## Sc$_8$AsSe$_7$ (Fm-3m, No. 225)
r²SCAN results
bulk elastic modulus: 87 GPa

## NiP2 (Pbca)
r²SCAN results
bulk elastic modulus: 155 GPa